Computed values

- adsorbate-free W (110) facet, surface W atom (bonded to 10 W, and to Si of the adsorbate; level with the adsorbate-free surface's top heavy atom) beside reacted Si(OEt)4 (split into C6H15O3Si (on W) and C2H5O (on W)), coverage = 0.88/nm2: r²SCAN+rVV10 (remark: other products may be lower) smallest bond length d(W–W) 2.69 Å, upper end of the W–W bond-length range 3.22 Å, W–Si(ads) bond length 2.50 Å